* Cu1 Pd2 (space group #139): r2SCAN ε_d of occupied Cu states -2.06 eV
* Cu1 Pt2 Sc1 (space group #225): r2SCAN ε_d of occupied Cu states -2.44 eV